DFT results

## Ti3FePt12 (space group P4/mmm)
r²SCAN results
field gradient Vzz (Fe): 0.97 ×10²¹ V/m²
field gradient's asymmetry (Fe): 0.78